DFT results

formula	space group	system	functional	remark	result
GeSi2N4	Pm	neutral vacancy on the nitrogen sublattice (V_N) (site 8 of 8), calculated in a cell of 28 atoms	PBE	doubtful	total magnetization of the cell 0.499 Bohr magnetons; maximum atom-resolved spin moment 0.111 Bohr magnetons
GeC	Cm	antimony replacing germanium (Sb_Ge) (site 5 of 5), 1 out of 15	r2SCAN+rVV10	doubtful	total magnetization of the cell 0.138 Bohr magnetons; maximum atom-resolved spin moment 0.008 Bohr magnetons
Sr3Mg5AlSb6	P31m	intermediate pair	HSE06	doubtful	total magnetization of the cell 0.000 Bohr magnetons
ordered WS0.5Se1.5	P3m1	antimony replacing selenium (Sb_Se) (site 2 of 3), 1 out of 12	r2SCAN+D3(BJ)	doubtful	total magnetization of the cell 0.000 Bohr magnetons; maximum atom-resolved spin moment 0.000 Bohr magnetons
InAlN2	P3m1	neutral In vacancy, 36-atom cell	LDA	-	total magnetization of the cell 3 Bohr magnetons; maximum atom-resolved spin moment 0.754 Bohr magnetons
HfSnS4	P3m1	arsenic replacing sulfur (As_S) (site 1 of 4), 1 out of 16	LDA	doubtful	total magnetization of the cell 0.142 Bohr magnetons; maximum atom-resolved spin moment 0.019 Bohr magnetons
AgCuIn2Te4	I-4	Ge substituting for In (site 1 of 2), 1 in 8	PBE	doubtful	total magnetization of the cell 0.494 Bohr magnetons; maximum atom-resolved spin moment 0.042 Bohr magnetons
double perovskite Ba2LiOsO6	-	strontium replacing barium (Sr_Ba), x_Sr = 25%	r2SCAN	-	total magnetization of the cell 1.999 Bohr magnetons; maximum atom-resolved spin moment 0.715 Bohr magnetons